Computed values

Q: What does r²SCAN+rVV10 give for K₂TeI₆ (P2₁/c)?
A: The modulus of rigidity is 5 GPa and the Young's modulus E is 14 GPa.

Q: What does r²SCAN+U give for Na2CuP2O7 (C2/c)?
A: The magnetic moment per atom is 0.00 Bohr magnetons per atom.

Q: What does hybrid DFT (HSE06) give for MgZnSe2 (I-42d)?
A: The calculated Eg is 3.01 eV.

Q: What does r²SCAN+rVV10 give for InCu₂Lu₂ (P4/mbm)?
A: The crystal density is 10.08 g/cm³, the E_compound − E_competing phases is -39 meV per atom, the cohesive energy is 4.43 eV per atom and the density of states at the Fermi energy is 0.68 per eV per atom.

Q: What does hybrid DFT (HSE06) give for InYTe₂ (R-3m)?
A: The calculated minimum direct band gap is 1.24 eV.

Q: What does DFT (r2SCAN) give for the (001) surface of Rh3Ge (I4/mcm)?
A: The surface energy is 1.99 J/m^2.

Task: estimate the r²SCAN+rVV10 result for InSb2Se3 (C2/m).
Answer: cell volume per atom 29.6 Å^3/atom

Q: What does DFT (r2SCAN) give for Mn3Co8Si5 (Pm-3m)?
A: The formation energy from the elements is -0.48 eV per atom.

Task: estimate the DFT (PBEsol) result for the (100) facet of Ga₃Co₂La₃ (C2/m) (non-spin-polarized).
Answer: surface energy 0.81 J/m^2

Task: estimate the the RPA on the volume (on r²SCAN's orbitals) result for CuMg2GaS4 (I-42m).
Answer: RPA equilibrium volume 20.66 Å^3/atom

Q: What does r²SCAN+U give for Fe₄MgSrO₇ (Cc)?
A: The formation energy from the elements is -2.00 eV per atom.

Task: estimate the hybrid DFT (HSE06) result for InAsO₃ (R3m).
Answer: calculated minimum direct band gap 4.97 eV

Q: What does HSEsol give for chalcopyrite SnMgAs₂?
A: The calculated minimum direct band gap is 1.28 eV, the crystal density is 4.50 g/cm³ and the E_compound − E_competing phases is -25 meV per atom.

Q: What does DFT (r2SCAN) give for BeSiAsP (Cc)?
A: The K0 is 92 GPa.

Q: What does DFT (r2SCAN) give for Sm2O2Se (P-3m1) (remark: 4f moments left out)?
A: The magnetic moment per atom is 0.00 Bohr magnetons per atom.

Task: estimate the DFT (r2SCAN) result for the (10-1) facet of BaN₂ (C2/c).
Answer: surface energy 0.38 J/m^2